DFT results

With r2SCAN+rVV10, we obtain for Ga substituting for Cr in Cu2CoCrO4 (space group C2/m) (1 in 4) a total spin magnetic moment of the cell of 3 Bohr magnetons and a max. atomic spin moment ms of 2.525 Bohr magnetons.
Calculations on a (010)-oriented surface of orthorhombic Cu5Pd6Ta (space group Cmmm) (17.6 Å thick layer) with r2SCAN yield a work function of 4.56 eV.
Calculations on a (110) film of CrMnAl2 (about 10 Å thick, with Cd for the outermost Al) with PBEsol yield an average nearest-neighbour interatomic distance of 2.371 Å, a thickness excluding van der Waals radii of 9.816 Å and a distance from a substituted site to the nearest host atom in the film of 2.665 Å.
Calculations on a (10-10)-oriented surface of trigonal NaKRbSb (space group P-3m1) (14.6 Å thick layer) with r2SCAN yield an electron affinity χ of 2.35 eV.